Calculated properties

Within r2SCAN, Mg8Ag6AlGa (I4/mmm) (remark: doubtful: the cell and its end members may not have kept one structure) is found to have a mixing enthalpy with respect to P4/mmm Mg$_{4}$Ag$_{3}$Ga and P4/mmm Mg$_{4}$Ag$_{3}$Al of 2.097 meV atom⁻¹.